DFT results

We ran r²SCAN on MgPd5Cd2 (space group I4/mmm) (on the lattice of MgPd5Zn2) and found that its density of states N(E) averaged over approximately EF ± 0.2 eV is 0.184 states/eV per atom, its arithmetic mean of the Voigt and Reuss shear moduli is 58.20 GPa, its VRH-averaged elastic modulus E is 160.3 GPa, its single-crystal elastic constant C11 is 304.7 GPa, its single-crystal elastic constant C12 is 136.7 GPa and its single-crystal elastic constant C13 is 211.4 GPa.
We ran PBEsol on MgAgAs-type ErPtSb and found that its magnetization M is 0.9 μB/atom.